Calculated properties

Crystal & Symmetry & Method & Remark & Energy of mixing ΔE_mix (reference states: Zr₂Zn₃Al₃ and Zr₂Zn₃Sn₃, both in space group Pmmm) [meV/atom] \\
\hline
orthorhombic Al1 Sn5 Zn6 Zr4 & Fmmm & DFT (LDA) & doubtful: it includes the strain energy of another functional's geometry & -2.876 \\